compound; space group; case; theory; remark; result
LaF2 + F⁺ + 2e⁻ channel in the electron ionization of gas-phase LaF3; -; -; B2GP-PLYP-D3(BJ)//ωB97X-D3(BJ); not checked against measurements; thermodynamic threshold energy at 0 K 23.98 eV
SiMe3(NMe2) adsorbed on fluorinated rutile TiO2(110), with 5.2 terminal F and 5.2 bridging F per nm²; -; 0.87 intact molecules per nm²; r2SCAN+rVV10; "the gap nearly closes, so it's sensitive to the cell and method; the surface is metastable, as it has a lower form"; "slab deformation energy 0.25 eV; deformation energy of the adsorbate 0.24 eV; interaction energy of adsorbate and substrate frozen in their adsorbed geometries -1.48 eV; E_ads,nl (nonlocal dispersion part of the adsorption energy) -0.45 eV"
the gas-phase dissociative ionization e⁻ + Al(CF3)Cl → AlCl + CF3⁺ + 2 e⁻; -; -; ωB97M-V//ωB97X-D3(BJ); not checked against measurements; thermodynamic threshold energy at 0 K 10.09 eV
bare Ru(0001) against SiOCH (modelled by methylated amorphous SiO2 with 2.8 Si-CH3 and 1.4 OH per nm²); -; "initial uptake of tricarbonyl(trimethylenemethane)ruthenium after the inhibitor trimethoxy(propyl)silane (100 Pa; a full layer wherever it stays), precursor partial pressure 10 Pa"; transition-state theory on r2SCAN+rVV10 (no better than guessing on published processes); "this method missed its lab check on sticking probabilities; first steps on ideal surfaces, not a film's selectivity; one patch of a glass that a learned potential made; the slab may have a lower form; this approach missed its lab check on selectivity; uptake on Ru(0001) may be too high; uptake on SiOCH may be too low"; log10 of the uptake rate ratio of Ru(0001) to SiOCH at 150 °C 4.6
Ir(111)-(2×2) with 0.25 ML of O in fcc sites; -; "O atom (in C4O4W; bonded to C; O-C 1.15 Å; one of 3 alike) of reacted W(CO)6 (split into C4O4W (on Ir and O) and 2 × CO (on Ir)), surface concentration Γ = 0.98 nm⁻²"; PBEsol ΔSCF on r2SCAN+rVV10 geometries; "its lab check passed, but had no case like this; other products may be lower"; O 1s XPS peak position on a Fermi-referenced binding-energy scale calibrated with one measured line 531.81 eV
SrZn2Ge2; I4/mmm; r²SCAN geometry; r2SCAN + Boltzmann transport with a constant mean free path; not checked against measurements; "transverse ordinary magnetoresistance Δρ/ρ0 (three-axis mean, B × mean free path = 100 T·nm) 3.9 %; transverse ordinary magnetoresistance Δρ/ρ0 (three-axis mean, B × mean free path = 1000 T·nm) 93 %; orbital LMR at B × MFP = 100 T nm (mean of three axes) 2.0 %; orbital LMR at B × MFP = 1000 T nm (mean of three axes) 24 %"
clean Ru(0001) surface; -; full inhibitor layer of ethanol (bound by EtOH → C2H5O* + ½ H2), 1.57 nm² surface unit cell, packing density 5.7 molecules/nm²; r2SCAN+rVV10; -; work function 3.27 eV
substitutional nitrogen impurity (N_O) in an amorphous oxide of In and Ga in the atomic ratio 3:1; -; -; DD-PBE0; "a learned potential made the glass; not checked against measurements, and a related check on crystals missed"; "spread (1σ) of the +1/-1 defect transition level over sites 0.23 eV; standard deviation over sites of the (+1/-1) transition level above the valence band maximum 0.25 eV"
the gas-phase reaction SiH2(C2H4) → SiH2 + C2H4; -; -; ωB97M(2)//PBE0-D3(BJ); not checked against measurements; ΔH_diss(298 K) of the bond 192.5 kJ/mol
α-cristobalite SiO2(101) with 4.9 single silanols per nm²; -; "surface O atom (bonded to Si, and to Mo of the adsorbate; 0.4 Å below the adsorbate-free surface's top heavy atom) beside the adsorbed product of the step O-MoCl4* + N2H4 → O-MoCl3(NHNH2)* + HCl (earlier: MoCl5 binds at O-H and loses Cl as HCl), coverage 0.61 per nm²"; HSE06 ΔSCF on r2SCAN+rVV10 geometries; "its lab check passed, but had no case like this; the product may have lower forms"; "O 1s core ionization energy (relative to the vacuum level of the surface with no adsorbate, calibrated using one experimental peak) 537.46 eV; EB(O 1s) − EB(substrate O 1s) -0.49 eV"
the gas-phase dissociation IrCl(CO)2 → Ir(CO)2 + Cl; -; -; B2GP-PLYP-D3(BJ)//ωB97X-D3(BJ); "not checked against measurements; includes a large, rough spin-orbit shift"; BDE(0 K) 3.98 eV
amorphous Ga-Zn oxide (Ga:Zn = 1:2); -; "O atom (bonded to 3 Ga and 1 Zn; to 3 Ga without the defect; 2.80 Å from the defect) at interstitial H (charge -1; as H on metal; nearest metals Ga at 1.6 Å, Zn at 1.8 Å, Zn at 2.8 Å, Ga at 2.9 Å and Ga at 2.9 Å)"; r²SCAN; "not checked against measurements; a learned potential made the glass; usually not the lowest form at this charge; without the cell's charged background, about 0.2 eV higher per unit of positive charge; with the core hole its sign may differ"; "initial-state O 1s binding energy relative to the average for oxygen in the defect-free film 0.22 eV; O 1s binding energy shift in the initial-state approximation, relative to the same atom without the defect -0.36 eV"
Ga2O3 in the amorphous phase; -; "O atom (neighbours Ga at 1.85 Å (which has 4 O), Ga at 1.87 Å (4 O), Ga at 1.98 Å (3 O); 2.47 Å from the defect) at an O vacancy (charge +1; the missing O was bonded to 3 Ga; nearest metals Ga at 1.6 Å, Ga at 2.8 Å, Ga at 2.9 Å, Ga at 3.2 Å and Ga at 3.3 Å)"; r²SCAN; "a learned potential made the glass; this form is never the stable one in HSE06"; "s-orbital spin population in the atom's PAW sphere 0.015 electrons; on-site p spin magnetisation within the PAW radius 0.058 electrons"
3-layer stack of BN in Ab Ca Ac stacking; -; site order: bottom to top, uppercase = anion; DFT-LDA; "not checked against measurements; the LDA lacks long-range dispersion"; binding energy per interface between layers 10.19 meV Å⁻²
CO3²⁻ binding to [Ga(H2O)6]³⁺ in water to give [Ga(HCO3)(OH)(H2O)4]⁺ with release of H2O; -; ligand, in any protonation state: carbonate; ωB97M-V/C-PCM//B3LYP-D4 with no outer waters; the same calculation in ωB97M-V/SMD missed its lab check; common logarithm of the equilibrium binding constant at 25 °C 51.0
lanthanum-doped HfO2/SiO2 on (001) silicon; -; mean line of the regular Si atoms inside the amorphous SiO2 on the channel's upper face in a stack; PBEsol ΔSCF on HSE06 geometries; "one small model of the interface; includes this model's interface dipole"; binding energy of the Si 2p core level from the top of the silicon valence band, calibrated using one experimental line 103.09 eV
Pt5SiSb; P4/mmm; r²SCAN geometry; r²SCAN; -; "areal ballistic conductance for transport normal to the (001) plane 0.541 ×10¹⁵ S/m²; areal ballistic conductance for transport normal to the (100) plane 0.370 ×10¹⁵ S/m²; areal ballistic conductance for transport normal to the (110) plane 0.407 ×10¹⁵ S/m²; areal ballistic conductance for transport normal to the (101) plane 0.440 ×10¹⁵ S/m²; areal ballistic conductance for transport normal to the (111) plane 0.427 ×10¹⁵ S/m²"
amorphous HfO2 surface bearing 6.7 OH groups per nm²; -; inhibitor layer of chlorotrimethylsilane (bound by SiMe3Cl + H* → SiC3H9* + HCl), 1.19 nm² surface unit cell, packing density 0.8 molecules/nm²; r2SCAN+rVV10; one patch of a glass that a learned potential made; "average Si-O distance in the surface bonds 1.67 angstrom; mean charge of a molecule's largest adsorbed fragment from Bader analysis 0.84 e; change in cell dipole moment relative to the uninhibited surface, positive with the positive end outward 0.06 e Å"
MoBr3 adsorbed on Mo(110) precovered with 5.3 Br per nm²; -; 1.12 nm² cell; rev-vdW-DF2; -; "d_min(Mo_ads-Mo_surf) 2.43 angstrom; shortest Br–Mo bond length between adsorbate and surface 2.68 angstrom; max. Mo-Br bond length (adsorbate) 2.66 angstrom"
bare Pt(111); -; one impact of a neutral 6.8 eV Xe atom, incident at 45° from the normal, on a line that passes 0.94 Å from Pt at the top and 1.90 Å from Pt at the top, slab at 0 K, depths below the host's highest atom, negative above it; r2SCAN molecular dynamics; one trajectory, not a mean; "potential energy change at 1.3 fs -0.07 eV; potential energy change at 24 fs -0.11 eV; potential energy change at 44.4 fs -0.12 eV; potential energy change at 64.8 fs -0.02 eV; potential energy change at 85.7 fs 0.75 eV; potential energy change at 103.9 fs 1.71 eV"
clean Si(001)-(2×1); -; "reaction C2H4(g) → C2H4* (addition to dangling bonds; one C atom bonds to each site) at the two atoms of one dimer (bare Si and bare Si), cell cross-section 2.36 nm² parallel to the surface"; RPBE//r2SCAN+rVV10; not checked against measurements; "ΔE_ads before reaction (negative if bound) -0.20 eV; E_rxn (product vs. separated reactants) -1.59 eV"
InP (F-43m) with 6.25% of the In atoms replaced by Be (1.2×10²¹ cm⁻³); -; non-SOC calculation, ordered array of charge-neutral dopants, undoped r2SCAN+rVV10 cell parameters; LAK on r2SCAN geometries; not checked against measurements; "valence band maximum relative to the Fermi level 0.249 eV; Fermi level position below the conduction band minimum 1.843 eV"
beta-Si3N4; P63/m; interstitial C, charge +3, spin 1/2, about Cs symmetry, nucleus: Si with 4 N at 1.70 to 1.86 Å, 2.83 Å from the atom with the most spin, mean of 2 alike; HSE; the isotropic part lacks core polarization; "²⁹Si A-tensor principal component of least magnitude -25.2 MHz; ²⁹Si hyperfine parameter A2 (principal values ordered by magnitude) -25.5 MHz; largest-magnitude principal component of A(²⁹Si) -32.5 MHz"
amorphous indium gallium zinc oxide with an atomic ratio of In:Ga:Zn = 2:1:2; -; "In atom (neighbours O at 2.11, 2.19, 2.20, 2.20, 2.21 and 2.62 Å; nearest metal Zn at 3.09 Å; 4.89 Å from the defect) at an O vacancy (charge +1; the missing O was bonded to 2 In and 2 Zn; nearest metals In at 2.3 Å, In at 2.3 Å, Zn at 2.7 Å, Zn at 3.1 Å and In at 3.7 Å)"; r²SCAN; "a learned potential made the glass; it may ionize in a larger cell; this form is never the stable one in HSE06"; "s-orbital spin population in the atom's PAW sphere 0.009 electrons; on-site p spin magnetisation within the PAW radius 0.002 electrons; net spin of d character in the atom's projector augmented-wave sphere 0.000 electrons"
CH3Cl(a) → CH3(a) + Cl(a) on the Rh(111) facet; -; -; rev-vdW-DF2; not checked against measurements; reaction energy relative to isolated adsorbed species, without coadsorbate interactions -1.25 eV
gas-phase CH2FCF2⁺ production via e⁻ + CHF2CF2CH2F → CH2FCF2⁺ + CHF2 + 2e⁻; -; parent molecule: 1,1,2,2,3-pentafluoropropane; r2SCAN-D4//ωB97X-D3(BJ); -; thermodynamic threshold energy at 0 K 11.92 eV
Si nitride Si-N scission by HCl (Si(NHSiH3)3-NH2 cluster, aqueous phase); -; explicit solvation by 3 extra waters, 1 molar etchant in preassociated form, associative channel; ωB97M-V/SMD//B3LYP-D4; "this method missed its lab check; ωB97M-V's Si-N barriers are far below those from measured etch rates"; "Gibbs free energy of activation ΔG‡ at 25 °C for the greatest climb from the reactants or any previously reached minimum 55.4 kJ/mol; log10 of the Eyring rate constant per bond (s⁻¹) at 25 °C and 1 M preassociated etchant 3.1"
gaseous Nb(SiH3)F4; -; name: tetrafluoro(silyl)niobium; ωB97M-V//ωB97X-D3(BJ); -; root-mean-square radius of the orbital emptied on vertical ionisation 1.7 angstrom
Si in place of Zr at the 180° domain wall on (100) in polar orthorhombic (Pca21) ZrO2; -; with the tetragonal pattern reversed and the polar layers in register, charge 0, defect at (0, 0, 0) of the non-polar parent's cell, one defect per 51 Å² of wall, wall moving with oxygen crossing the cation plane; r2SCAN+rVV10; "not checked against measurements; the defect partly reverses its neighbours; the wall slides freely from some places; a well on the path isn't counted"; "overall energy barrier for the domain wall to pass the defect, easier direction 0.798 eV; overall energy barrier for the domain wall to pass the defect, harder direction 0.828 eV"
In2O3 in the amorphous phase; -; "In atom (bonded to 7 O; 2.79 Å from the defect) at interstitial H (charge +1; as a hydroxyl; nearest metals In at 2.5 Å, In at 2.5 Å, In at 2.7 Å, In at 2.8 Å and In at 2.9 Å)"; r²SCAN; "not checked against measurements; a learned potential made the glass; without the cell's charged background, about 0.2 eV higher per unit of positive charge; with the core hole its sign may differ"; "initial-state In 1s binding energy relative to the average for indium in the defect-free film 0.34 eV; In 1s binding energy shift in the initial-state approximation, relative to the same atom without the defect 0.15 eV"
otherwise H-covered 4H-SiC(11-20); -; "reaction BH2* → BH* + H* (decomposition of an adsorbed fragment; the group's H moves to a surface C atom that is bonded to its site) at two bonded surface atoms (Si-BH2 and bare C), 1.07 nm² cell"; HSE06-D3(BJ)//r2SCAN+rVV10; "r2SCAN+rVV10 missed its lab check on barriers; other bonds change too; the surface rearranged as it relaxed"; "activation energy relative to the initial point of the path 1.93 eV; reverse barrier height Eb,rev 1.07 eV"
gas-phase reaction YCp2(CF3) → YCp2 + CF3; -; -; PBE0-D3(BJ); -; "r(Y-C), leaving ligand, reactant geometry 2.413 angstrom; total Mayer-Wiberg bond order to the leaving ligand 0.54; compliance-based force constant of the bond that breaks 130 N/m; net Bader charge on the leaving group in the reactant -0.78 e; electronic dissociation energy to unrelaxed fragments 457 kJ/mol"